r2SCAN+rVV10 run on RbGdBeTe3 in Cmcm finished: me* (DOS) = 0.75 m0, effective density of states in the conduction band at 300 K = 1.6e+19 cm^-3, energy offset of the next same-spin conduction band = 0.12 eV, effective mass of holes = 0.52 m0, valence band DOS mass = 0.98 m0, effective density of states in the valence band at 300 K = 2.4e+19 cm^-3
r2SCAN+rVV10 run on Cs2BaCdBr6 in P21/c finished: dNN(Cd–Br) = 2.77 Å, dNN(Ba–Br) = 3.14 Å, dNN(Cs–Br) = 3.60 Å
r2SCAN+rVV10 run on C16H15N3O3S in P-1 finished: ΔE_hull = 281 meV per atom, atomisation energy per atom = 4.96 eV/atom, volumetric mass density = 1.55 g/cm^3
r²SCAN run on AgAu4Sn in C2/m finished: absorptive part of the interband relative permittivity at 3 eV = 6.8, absorptive part of the interband relative permittivity at 5 eV = 5.1
r²SCAN run on HfTiGe in P-62m finished: width of the photon-energy range with hyperbolic dispersion = 0.00 eV, ⟨ε2^inter⟩ (800–2500 nm) = 33
r²SCAN run on ordered LaMg1.5Zn0.5Ni in Cm finished: La 5d PDOS per atom integrated over occupied states = 2.9, occupied La 5d band center relative to the Fermi level = -1.86 eV, La 4f PDOS per atom integrated over occupied states = 0.2, occupied La 4f band center relative to the Fermi level = -1.22 eV, Ni 3d PDOS per atom integrated over occupied states = 9.0, occupied Ni 3d band center relative to the Fermi level = -1.70 eV
r2SCAN shifted to the HSE06 gap run on RbNaSnF6 in P-31c finished: photon energy at which the direct absorption coefficient reaches 1 μm⁻¹ = 8.33 eV, calculated offset of the absorption onset above the band gap = 0.39 eV, photon energy at which the direct absorption coefficient reaches 10 μm⁻¹ = 8.59 eV, α at 589 nm (direct transitions only) = 0.00 per μm, ideal solar conversion efficiency of a 0.5 micron thick PV cell without phonon-assisted absorption = 0.0 %
r2SCAN+rVV10 run on ScPaI6 in C2/m finished: volume per atom = 40.5 Å^3/atom
r²SCAN run on V2Ga2Al7 in C2/m finished: C11 = 160 GPa, C12 = 66.3 GPa, C13 = 68.0 GPa, C22 = 192 GPa, C23 = 57.0 GPa, C33 = 204 GPa
r²SCAN run on Y2Rh4GaGe3 in P-4m2 finished: mean atoms-in-molecules (AIM) charge on Y = 1.81 e, mean atoms-in-molecules (AIM) charge on Rh = -0.96 e, mean atoms-in-molecules (AIM) charge on Ga = 0.29 e, mean atoms-in-molecules (AIM) charge on Ge = -0.02 e
r2SCAN+rVV10 run on SnTaTe2 in P6_3/mmc finished: absorptive part of the interband relative permittivity at 0.5 eV = 48, absorptive part of the interband relative permittivity at 0.75 eV = 21, absorptive part of the interband relative permittivity at 1 eV = 13, absorptive part of the interband relative permittivity at 1.25 eV = 8.5, absorptive part of the interband relative permittivity at 1.5 eV = 10, absorptive part of the interband relative permittivity at 2 eV = 14
r²SCAN run on La2Pd3AuSn4 in P-4m2 finished: E_f = -0.83 eV/atom
r²SCAN run on MgRh2Ge2 in P2_1/m finished: plasma energy = 3.50 eV, rms electron group velocity at EF = 4.15 ×10⁵ m/s, product of resistivity and mean free path = 18.1 ×10⁻¹⁶ Ω m², minimum plasma energy ħω_p = 2.86 eV, maximum plasma energy ħω_p = 4.12 eV, resistivity scaling figure of merit ρλ for the best axis = 12.8 ×10⁻¹⁶ Ω m²
r2SCAN+rVV10 run on ordered Cd0.5Zn0.5Te0.5Se0.5 in Cc finished: ⟨V_Bader⟩(Cd) = 22.9 Å^3, ⟨V_Bader⟩(Zn) = 15.8 Å^3, ⟨V_Bader⟩(Te) = 40.6 Å^3, ⟨V_Bader⟩(Se) = 32.8 Å^3
r²SCAN run on Sc2Hf3TaN6 in C2/m finished: absorptive part of the interband relative permittivity at 0.5 eV = 43, absorptive part of the interband relative permittivity at 0.75 eV = 111, absorptive part of the interband relative permittivity at 1 eV = 45, absorptive part of the interband relative permittivity at 1.25 eV = 17, absorptive part of the interband relative permittivity at 1.5 eV = 8.3, absorptive part of the interband relative permittivity at 2 eV = 2.8
r²SCAN run on Nd3Ir in Pnma finished: E_f = -0.50 eV/atom
r2SCAN+U run on ZnMnP2O7 in P-1 finished: C24 = -6.9 GPa, C25 = 3.0 GPa, C26 = -4.3 GPa, C34 = -9.5 GPa, C35 = 15.7 GPa, C36 = -15.0 GPa
r²SCAN run on Ti2CoRh2CuAl2 in P-4m2 finished: E_f = -0.76 eV/atom
r²SCAN run on Ta4C3 in C2/m finished: Ta 5d projected DOS at the Fermi level (states/eV per Ta atom) = 0.46, C 2p projected DOS at the Fermi level (states/eV per C atom) = 0.12
r2SCAN+U run on BaFeRuO6 in P312 finished: volume dependence of the magnetic moment, ∂ln m/∂ln V = 0.21, modulus of hydrostatic compression = 68.7 GPa
r2SCAN+rVV10 run on Fr2NaScCl6 in Fm-3m finished: highest nuclear quadrupole resonance frequency of chlorine = 5.68 MHz
r2SCAN+rVV10 run on Tl3Ce2BiSe6 in C2/m finished: Ce spin moment magnitude (with SOC) = 1.00 μB
r2SCAN+rVV10 run on Ba2AlCrTe5 in Cmc2_1 finished: tellurium 5s band centre (filled states only, valence band top at zero) = -10.65 eV, Te 5p PDOS per atom integrated over occupied states = 4.8, tellurium 5p band centre (filled states only, valence band top at zero) = -2.16 eV
HSE06 run on NaTl2PS4 in I-42m finished: calculated smallest direct band-gap energy Eg,dir = 2.01 eV, calculated E_gap with SO coupling = 1.72 eV, calculated lowest direct energy gap with spin–orbit effects = 1.78 eV